DFT results

compound  symmetry  case  theory  remark  result
monoclinic hafnium dioxide  P21/c  vacancy–W complex (V(O)–W(Hf)), charge +1, spin 1/2, on the O site with 4 Hf at a mean 2.20 Å, about C1 symmetry, nucleus: W with 6 O at 1.94 to 2.21 Å, part of the defect and with the most spin  PBEsol on HSE06 geometries  transition-metal guests' couplings missed their lab check; much of the isotropic part may be the PAW potential's error; the PAW potential made test molecules' isotropic parts too large; the orbital term is left out, and may be large; the isotropic part lacks core polarization  A_iso(¹⁸³W) -92.3 MHz
HfO2/Si(001)  -  added O atom (bonded to 1 Si at 1.60 Å and 1 Hf at 2.08 Å with an angle of 162°; 0.6 Å into the amorphous HfO2 from the interface) at a Si dangling bond (backed by three Si) with added O (charge -1; 0.1 Å into the amorphous HfO2 from the interface) in a stack  HSE06 ΔSCF  atoms' shifts narrowly missed their lab check; one small model of the interface  O 1s binding energy shift relative to the average inside the defect-free amorphous HfO2 -1.08 eV